full-Heusler Ba2AuSb, neutral gold-on-antimony antisite defect (Au_Sb), 32 atoms/cell by GAM (remark: doubtful) → net μ_spin per cell 2 μB
Ra2FeTaO6 (space group No. 225), chlorine-on-oxygen substitution (Cl_O), 1 in every 24 substituted by CAM-B3LYP (remark: not the ground state) → calculated highest occupied to lowest unoccupied eigenvalue gap 2.697 eV, net μ_spin per cell 19 μB, largest atomic spin magnetic moment 4.137 μB
MgBi2O4 (space group No. 12), (010) surface, 8.4 Å thin film by PBEsol+D3(BJ) → VBM depth below vacuum 5.22 eV
chalcopyrite CuBSe2, platinum-on-copper substitution (Pt_Cu), 1 in every 10 substituted by r²SCAN+rVV10 (remark: doubtful: it includes the strain energy of another functional's geometry) → substitutional energy 1.47 eV
InGa3N2As2 (space group No. 160), (11-20) surface, 7.2 Å thin film by HSE12s+SOC → E_vac − E_CBM 4.16 eV
CdZnTe2 (space group Pmc21), (110) surface, 7.7 Å film by r2SCAN meta-GGA → E_vac − E_CBM 3.54 eV
MgSnO2 (space group No. 42), neutral tin vacancy defect (Vac_Sn) (site 2 of 2), 36 atoms/cell by HSE06 hybrid DFT → mean outward displacement of first-shell atoms from the defect site 0.263 Å, maximum host-atom displacement 0.294 Å
chalcopyrite CuGaSe2 (space group No. 122) by r2SCAN meta-GGA → lattice constant a 5.611 Å, unit cell dimension c 11.09 Å [expt.: a = 5.614 Å]
purple plague (AuAl2) (space group Fm-3m), Sb substituting for Al, 1 in 16 by DFT-LDA (remark: doubtful: it includes the strain energy of another functional's geometry) → substitutional energy 1.32 eV
YRh3B2 (space group No. 191), carbon-on-boron substitution (C_B), 1 in every 12 substituted by DFT (PBEsol) → N(E) within ~0.4 eV of E_F 0.374 states/eV per atom
Ca2AuCuP2 (space group No. 187), neutral phosphorus vacancy defect (Vac_P) (next to 3 Cu), 24 atoms/cell by r2SCAN meta-GGA → mean outward displacement of first-shell atoms from the defect site 0.201 Å, maximum host-atom displacement 0.201 Å
Ag8Al (space group I4/mmm), (100) surface, 12.8 Å film by HSE06 hybrid DFT (remark: doubtful: it includes the strain energy of another functional's geometry) → surface energy σ 0.93 J m-2
Mo3N2 (space group R-3m), (10-11) surface, 4.9 Å film by mBEEF → N(E) within ~0.2 eV of E_F 0.489 states/eV per atom
Au2Ag8Zn (space group No. 12) by r²SCAN+SOC → N(E) within ~0.4 eV of E_F 0.257 states/eV per atom
wurtzite MgTe, cobalt-on-magnesium substitution (Co_Mg), 1 in every 24 substituted by HSE06 hybrid DFT → lattice constant a 4.566 Å, unit cell dimension c 7.432 Å, mean dopant-site bond length (CN = 4) 2.674 Å, change in cell volume per atom -0.669 %
V6Au (space group No. 148), (10-10) surface, 16.1 Å thin film by AM05 → WF 3.87 eV
B20 RuSi, iridium-on-ruthenium substitution (Ir_Ru), 6.25% Ir substitution by DFT (PBEsol) (remark: doubtful) → net μ_spin per cell 0.471 μB, largest atomic spin magnetic moment 0.056 μB
TaNi6In (space group No. 123), neutral nickel vacancy defect (Vac_Ni) (next to 4 In and 8 Ni), 32 atoms/cell by r2SCAN meta-GGA → mean outward displacement of first-shell atoms from the defect site -0.004 Å, maximum host-atom displacement 0.105 Å
Ba2Sn3O8 (space group No. 12) by MACE-MPA-0 (machine-learned potential) → Hill shear modulus 34.03 GPa, Young's modulus (Voigt–Reuss–Hill average) 90.87 GPa, VRH Poisson's ratio 0.335, isotropic aggregate V_P 4.874 km/s, speed of sound (shear waves, polycrystal) 2.426 km/s, θ_D from elastic constants 316.7 K
chalcopyrite AgGaS2 (space group I-42d), Pt substituting for Ga, 1 in 8 by mBEEF → net μ_spin per cell 3 μB, largest atomic spin magnetic moment 1.097 μB
MnNi2Zn (space group No. 123), neutral manganese vacancy defect (Vac_Mn), 32 atoms/cell by r2SCAN meta-GGA → N(E) within ~0.4 eV of E_F 0.384 states/eV per atom, spin polarization near the Fermi level -2.18 %, net μ_spin per cell 34.03 μB, largest atomic spin magnetic moment 3.809 μB
MgYAu2 (space group No. 123) by r2SCAN meta-GGA → lattice constant a 3.427 Å, unit cell dimension c 6.915 Å, mass density 10.37 g/cc, average distance from each atom to its closest neighbor 2.937 Å, separation of the closest pair of atoms 2.894 Å
tetragonal Ba2YTaO6, calcium-on-yttrium substitution (Ca_Y), 1 in every 4 substituted by r2SCAN meta-GGA → net μ_spin per cell 0.993 μB, largest atomic spin magnetic moment 0.062 μB
Cd3Zn4O7 (space group No. 8), neutral cadmium vacancy defect (Vac_Cd) (site 1 of 3), 28 atoms/cell by MS1 → net μ_spin per cell 1.999 μB, largest atomic spin magnetic moment 0.436 μB